Relaxed structures from a DFT study of the gas-phase oxidative addition Ru(CH2CHCH2)2 + CH3CH2I → Ru(CH2CHCH2)2(C2H5)I

They can include metastable forms and fragments. Learned potentials proposed many of the starting structures.

A free molecule (8 C, 15 H, 1 I and 1 Ru atoms, singlet), relaxed in ωB97X-D3(BJ):
25
pbc="F F F"
Ru -0.079 0.122 0.324
C 1.52 -0.573 -0.779
H 1.499 -0.374 -1.856
H 1.802 -1.614 -0.589
C 2.254 0.451 0.023
H 1.533 1.063 0.697
H 2.732 1.243 -0.571
H 2.945 0.041 0.77
C -0.92 0.247 -1.682
H -0.446 -0.283 -2.512
H -1.993 0.068 -1.593
C -0.423 1.526 -1.31
H 0.512 1.903 -1.741
C -0.958 2.129 -0.168
H -2.006 1.982 0.103
H -0.479 3.013 0.257
C 0.199 -1.77 1.424
H 1.088 -2.37 1.212
H 0.031 -1.543 2.478
C -0.893 -1.82 0.534
H -0.851 -2.408 -0.388
C -1.924 -0.853 0.748
H -2.203 -0.607 1.776
H -2.748 -0.796 0.032
I -0.191 1.222 2.811

The reactants' complex (8 C, 15 H, 1 I and 1 Ru atoms, singlet), relaxed in ωB97X-D3(BJ):
25
pbc="F F F"
Ru -0.881 0.084 0.178
C -2.133 -1.466 -0.504
H -2.687 -1.851 0.364
H -2.75 -1.332 -1.399
C -0.764 -1.829 -0.684
H -0.324 -1.876 -1.686
C 0.069 -1.834 0.464
H 1.143 -2.008 0.355
H -0.355 -2.17 1.424
C -2.624 1.375 0.131
H -2.926 1.898 1.047
H -3.427 0.823 -0.364
C -1.555 1.919 -0.616
H -1.048 2.832 -0.283
C -0.969 1.085 -1.633
H -0.032 1.434 -2.084
H -1.628 0.564 -2.341
C 3.306 0.109 0.284
H 4.153 -0.59 0.383
H 2.588 -0.312 -0.436
H 3.687 1.056 -0.127
C 2.649 0.32 1.635
H 3.304 0.83 2.354
H 2.284 -0.613 2.08
I 0.923 1.553 1.457
